Simulation summary

At the r²SCAN0 level, MgCdTeS (Cm) shows an energy of mixing from MgCdS2 and MgCdTe2 in the Cm structure of 13.80 meV/atom.